First-principles data

Compound, Symmetry, Method, Remark, Excess enthalpy over a mechanical mixture of Pm MgZn3STe3 and Pm MgHg3STe3 [meV atom⁻¹]
MgZnHg2STe3, Pm, r2SCAN meta-GGA, doubtful: it includes the strain energy of another functional's geometry, 3.046